Q: What does r²SCAN+rVV10 give for tetragonal (P42/nmc) Hf0.5Zr0.5O2 with Ga on 12.5% of the cation sites and compensating vacancies on 3.12% of the O sites (clamped to the polar phase's (111) plane at -2% biaxial strain, in its own lowest orientation, one quasi-random Hf14Zr14Ga4O62 cell) (remark: the tetragonal cell is distorted, and is tetragonal only on average)?
A: The effective CN of O is 3.2 and the average bond distance of O to its bonded neighbors is 2.102 Å.

Task: estimate the r²SCAN on HSE06 geometries result for a substitutional Ti dopant in diamond cubic silicon (charge -1, spin 1/2, about D2d symmetry, nucleus: Si with 4 Si at 2.34 to 2.36 Å, 3.87 Å from the atom with the most spin, mean of 4 alike) (remark: sensitive to the k-mesh).
Answer: net spin within the atom's Voronoi cell 0.001 electrons

Task: estimate the one-shot HSE06 on r²SCAN+rVV10 orbitals and geometries result for an unsupported (011) nanosheet comprising 8 cationic layers of m-ZrO<sub>2</sub> (P21/c) (at +1.5% biaxial strain, bare) (remark: not checked against measurements; the k-mesh can miss a band edge).
Answer: E<sub>vac</sub> − E<sub>VBM</sub> averaged over both surfaces 6.95 eV, mean of the top- and bottom-surface EAs 1.72 eV and calculated VBM–CBM gap (counting any surface states) 5.2 eV

Q: What does ωB97M-V/SMD//B3LYP-D4 give for the aqueous cleavage of the Si-N bond of Si(OH)3-NHSiH3 (a cluster model of silicon nitride) by two HF (3 further explicit waters, etchant at 1 mol/L, its parts already together, associative path) (remark: this method missed its lab check)?
A: The free energy of the pre-reaction complex with respect to the isolated reactants at 25 °C is 20.7 kJ/mol, the free energy of TS1 (Si–F formation with H transfer) relative to the isolated reactants at 25 °C is 32.3 kJ/mol, the ΔG(INT) vs. separated reactants (adduct, 25 °C) is -9.5 kJ/mol, the Gibbs energy of the Si–N cleavage transition state (TS2) at 25 °C measured from the reactants at infinite separation is -2.5 kJ/mol and the Gibbs free energy of the product complex relative to the separated reactants at 25 °C is -58.9 kJ/mol.

Q: What does optB88-vdW on rev-vdW-DF2 geometries give for an ordered monolayer of the alcohol C8H18O (R-OH → RO* + ½ H2, R = octyl) on unmodified ruthenium (0001) (5.29 molecules per nm², 1 per cell) (remark: this kind of calculation missed its lab check; such changes were mostly too negative; noisy by about 0.05 eV)?
A: The ΔWF upon coating is -2.16 eV.

Q: What does DFT-LDA give for wurtzite GaN with 50% Sc on the cation sublattice (stress-free, one quasi-random Ga24Sc24N48 cell, uniform polarization reversal through the layered hexagonal structure) (remark: not checked against measurements)?
A: The barrier height for polarization switching is 57.6 meV per formula unit and the energy offset of the reversed-polarization state from the starting state, without dopant migration is 1.8 meV per formula unit.

Q: What does B2GP-PLYP-D3(BJ)//ωB97X-D3(BJ) give for the gas-phase ion-pair formation e⁻ + InMe3(NHMe2) → InMe2(NHMe2)⁺ + CH3⁻ + e⁻ (remark: not checked against measurements)?
A: The thermochemical onset at 0 K is 7.72 eV.

Task: estimate the DFT (PBEsol) result for Sb on Si's site in NiSi2 (Fm-3m) (remark: not checked against measurements).
Answer: Ω<sub>rel</sub> 13.4 Å3, biaxial strain coefficient of the formation energy, (001) plane, tensile strain positive -77 meV/% and strain coefficient of the formation energy for uniaxial stress along [100], tension positive -22 meV/%

Task: estimate the r2SCAN meta-GGA result for an H at an O vacancy site in amorphous In Ga oxide with In and Ga in the atomic ratio 2:1 (charge +1, with H bonded to Ga at 1.75 Å, In at 2.02 Å, In at 2.17 Å, and 2.45 Å from the nearest O) (remark: a learned potential made the glass; this method's wavenumbers just missed their lab check).
Answer: frequency of the highest harmonic H mode 1295 1/cm and Bader charge of H -0.50 e

Task: estimate the r²SCAN+rVV10//rev-vdW-DF2 result for CH<sub>3</sub>CH(ads) on RuAl(100) with Al termination (remark: the same calculation in rev-vdW-DF2 missed its lab check).
Answer: formation energy with CH<sub>4</sub>(g) and H<sub>2</sub>(g) as reference states 2.16 eV

Task: estimate the HSE06 hybrid DFT result for CrB-type CaSi (Cmcm) (r2SCAN structure, axes c < a < b).
Answer: ballistic conductance per unit area across the (001) plane 0.278 ×10¹⁵ S/m², ballistic conductance per unit area across the (100) plane 0.222 ×10¹⁵ S/m², ballistic conductance per unit area across the (010) plane 0.155 ×10¹⁵ S/m², ballistic conductance per unit area across the (110) plane 0.221 ×10¹⁵ S/m², ballistic conductance per unit area across the (101) plane 0.262 ×10¹⁵ S/m² and ballistic conductance per unit area across the (011) plane 0.267 ×10¹⁵ S/m²

Q: What does ωB97X-D3(BJ) give for gaseous MoO2Cl(OEt)⁺ (doublet, cation of: chloro(ethoxo)dioxomolybdenum) (remark: the ion is at best metastable)?
A: The net atomic charge of molybdenum in the Hirshfeld scheme is 1.03 e, the partial charge (Hirshfeld) per terminal O on the central Mo is -0.23 e, the net atomic charge of chlorine in the Hirshfeld scheme is -0.04 e, the ethoxide ligand charge (Hirshfeld) is 0.48 e, the Mo Hirshfeld spin population is -0.02 and the Hirshfeld spin population of each monatomic O ligand on the central Mo is 0.03.

Task: estimate the RPBE + harmonic transition-state theory on rescaled r²SCAN geometries and vibrations result for I<sub>i</sub> migration in copper dialuminide (I4/mcm, #140) (on the way I takes a site of Al and pushes that atom out, in the fastest direction, along [001]) (remark: not checked against measurements; the small cell strains the interstitial, raising its energy; the small cell strains the saddle, raising its energy; the whole cell distorts at a saddle, so it may depend much on the cell's size; one saddle of the network is mostly a move of host atoms, with an assumed prefactor; most of the impurity would be trapped at vacancies, so a measured diffusivity would be lower).
Answer: log10 diffusivity (m²/s, T = 100 °C) -15.9, log10 diffusivity (m²/s, T = 400 °C) -11.8, log10 diffusivity (m²/s, T = 800 °C) -10.0, diffusion activation energy Q (from the slope of the Arrhenius plot at 400 °C) 0.67 eV and log10 of the diffusion pre-exponential factor D<sub>0</sub> (m²/s) at 400 °C -6.8

Q: What does ωB97M-V//ωB97X-D3(BJ) give for the gas-phase dissociation RuClBr3⁻ → RuBr3⁻ + Cl (remark: not checked against measurements; a ground state's spin is unsure)?
A: The energy change on dissociation at 0 K is 2.61 eV.

Task: estimate the PBE0-D3(BJ) result for the gas-phase reaction Si(NMe2)3(NEt2) → SiH(NMe2)3 + EtN=CHMe (remark: not checked against measurements).
Answer: heat of reaction at 298 K (ΔH, negative if exothermic) 148.0 kJ/mol and reaction entropy ΔS<sub>r</sub> (298 K, 1 bar) 204 J/(mol K)

Task: estimate the LAK on r²SCAN geometries result for an O atom (bonded to 1 In and 2 Ga; 3.43 Å from the defect) at interstitial H (charge +1; as a hydroxyl; nearest metals Ga at 2.5 Å, Zn at 2.5 Å, Zn at 2.7 Å, Ga at 2.8 Å and Ga at 3.0 Å) in amorphous InGaZnO4 (remark: such values missed their lab check; a learned potential made the glass; includes a lasting rearrangement of the glass).
Answer: ¹⁷O QCC (C_Q) 5.38 MHz

Task: estimate the ωB97X-D3(BJ) result for gaseous CHI⁺ (doublet, cation of: iodomethylene).
Answer: interatomic distance d(C-H) 1.093 Å, interatomic distance d(C-I) 1.881 Å and H–C–I interatomic angle 136 degrees

Task: estimate the r2SCAN meta-GGA result for a P interstitial defect in dysprosia (Ia-3, #206).
Answer: distance between P and its nearest neighbor O in the +5 charge state 1.55 Å, distance between P and its nearest neighbor O in the +3 charge state 1.61 Å, distance between P and its nearest neighbor O in the +1 charge state 1.68 Å and distance between P and its nearest neighbor Dy in the -3 charge state 2.47 Å

Q: What does rev-vdW-DF2 give for splitting of chemisorbed SiHBr<sub>3</sub> into adsorbed SiBr<sub>3</sub> and a hydrogen adatom on Si-terminated WSi<sub>2</sub>(112) with the tetragonal structure (remark: this method missed its lab check)?
A: The forward activation barrier from the adsorbed reactant is 0.37 eV and the transition-state energy referenced to the vapor-phase reactant is -0.14 eV.

Task: estimate the ωB97X-D3(BJ) result for gaseous Si2F6⁺ (doublet, cation of: hexafluorodisilane).
Answer: Hirshfeld atomic charge of each F -0.09 e, Hirshfeld atomic charge of each Si 0.78 e, unpaired spin population on each fluorine from Hirshfeld analysis 0.06 and unpaired spin population on each silicon from Hirshfeld analysis 0.33

Q: What does B2GP-PLYP-D3(BJ)//ωB97X-D3(BJ) give for the gas-phase electron-impact dissociative ionization CHCl<sub>2</sub>I + e⁻ → H⁺ + CCl<sub>2</sub>I + 2e⁻ (remark: this method's mean absolute error is over its lab check's limit)?
A: The thermochemical onset at 0 K is 17.40 eV.

Q: What does r²SCAN+rVV10 give for Hf<sub>0.5</sub>Zr<sub>0.5</sub>O<sub>2</sub>:Sc (Pca2₁, 6.25% cation-site substitution, 1.56% of O sites vacant for charge balance) ((111) film at -3% biaxial strain, one quasi-random Hf15Zr15Sc2O63 cell, single domain, axis 1 the long one and 3 along the polarization as counted from fluorite)?
A: The frozen-ion piezoelectric stress coefficient e33 is 0.62 C m⁻², the internal-strain contribution to the piezoelectric constant e33 is -2.71 C m⁻² and the clamped-ion C33 is 472 GPa.

Task: estimate the RPBE result for Ru substituting for Sc at the Σ5 (310)[001] symmetric tilt grain boundary in L12 Al<sub>3</sub>Sc (0.95 solute atoms per nm²) (remark: not checked against measurements).
Answer: energy of segregation from the same kind of site in bulk Al<sub>3</sub>Sc to the most stable site (negative if bound) -0.95 eV

Task: estimate the rev-vdW-DF2 result for N<sub>2</sub> on TiN(111) with θ(O) = 1 ML in the next N lattice positions and θ(H) = 1/3 ML on top of the O (coverage 1.08 per nm², intact) (remark: not checked against measurements; an idealized termination).
Answer: energy of adsorption, negative when adsorption is favorable -0.17 eV